Simulation summary

near-interface oxygen vacancy in a-HfO2/a-In3GaZn2O8, 6.4 Å into the amorphous In3GaZn2O8 from interface 1
functional: DFT-HSE06
remark: one site in one model; a metastable level; the glass itself may hold the carrier; this method missed its lab check
E_t − E_v (+1/0), a-In3GaZn2O8: 1.93 eV

adsorption system of B2H6 on hydroxylated HfO2(-111) (monoclinic phase), 2.3 terminal and 2.3 bridging OH nm^-2, coverage 0.76 per nm², intact
functional: RPBE-D3//r2SCAN+rVV10
remark: not checked against measurements; at best metastable, as a reacted form is lower in r2SCAN+rVV10
ΔE_ads (negative means binding): -0.47 eV